{"compound": "CuCr5", "space_group": "Cmmm, No. 65", "method": "GGA-PBEsol", "heat of formation [eV/atom]": 0.21}
{"compound": "HgCd4Se5", "space_group": "I-4, No. 82", "method": "GGA-PBEsol", "bulk modulus B [GPa]": 52}
{"compound": "Sn6SiO8", "space_group": "F-43m, No. 216", "system": "at 5 GPa", "method": "HISS", "calculated band-gap energy [eV]": 1.90}
{"compound": "Ti5HfC3", "space_group": "P31m, No. 157", "method": "LDA", "DOS near EF (about ±0.2 eV) [states/eV per atom]": 0.768}
{"compound": "Cu2WNbTa2", "space_group": "Cmmm, No. 65", "method": "r²SCAN", "DOS near EF (about ±0.2 eV) [states/eV per atom]": 0.581, "directionally averaged bare plasma frequency [eV]": 3.905, "ρ0λ averaged over transport directions [10⁻¹⁶ Ω m²]": 13.64}
{"compound": "monoclinic yttrium(III) oxide", "system": "+1.12% shear strain between [100] and [010]", "method": "GGA-PBEsol", "static dielectric constant": 21.8, "experiment": "Y2O3 (Ia-3): static permittivity 15 (gate dielectric)"}
{"compound": "Ba5Sb3P", "space_group": "Cmc2_1, No. 36", "method": "PET-OMAD-S (machine-learned potential)", "maximum phonon frequency at Γ (simulation cell) [cm^-1]": 249.6, "mixing enthalpy with respect to Cmce Ba5P4 and Cmce Ba5Sb4 [meV/atom]": 32.27}
{"compound": "delafossite YCuO2", "space_group": "R-3m", "system": "+0.8% biaxial strain in the (0001) plane", "method": "PET-OMAD-S+D3(BJ) (machine-learned potential)", "cell volume per atom [A^3/atom]": 14.9}
{"compound": "NbNiTe", "space_group": "P3m1, No. 156", "system": "on the lattice of NiSbTe", "method": "rVV10", "remark": "without LO-TO splitting", "highest phonon wavenumber at q = 0 (without LO–TO splitting) [cm^-1]": 230}
{"compound": "ZrTiAg", "space_group": "P4/mmm", "method": "SevenNet-l3i5 (machine-learned potential)", "elastic stiffness c44 [GPa]": 55.70, "isotropic Poisson ratio (VRH)": 0.379, "longitudinal acoustic velocity (polycrystalline average) [km/s]": 4.609, "transverse sound velocity vt of the polycrystalline aggregate [km/s]": 2.036, "Debye temperature from elastic constants [K]": 254.9}
{"compound": "Pd2ScCd2", "space_group": "C2/m, No. 12", "method": "BEEF-vdW", "lowest ω_opt(Γ) (< 0 if imaginary) [cm^-1]": 72.21}
{"compound": "delafossite copper(I) ferrite", "method": "PET-OMat-S (machine-learned potential)", "lowest ω_opt(Γ) (< 0 if imaginary) [cm^-1]": 119.6}
{"compound": "TiMnCu2S2Se2", "space_group": "Fmm2, No. 42", "method": "PBEsol+SOC", "remark": "not the ground state", "net magnetization [Bohr magnetons per atom]": 0.62}
{"compound": "MgTiGa2", "space_group": "P4/mmm", "method": "MS2", "cell volume per atom [A^3/atom]": 16.2}
{"compound": "AgCu5O2", "space_group": "Cm, No. 8", "method": "r²SCAN", "mean bond length at the Ag site for 2-fold coordination [Å]": 2.629, "mean bond length at the Cu site for 2-fold coordination [Å]": 2.041}
{"compound": "niobium oxide phosphate (NbPO5)", "space_group": "P4/nmm, No. 129", "method": "r²SCAN", "remark": "without LO-TO splitting", "highest phonon wavenumber at q = 0 (without LO–TO splitting) [cm^-1]": 1177}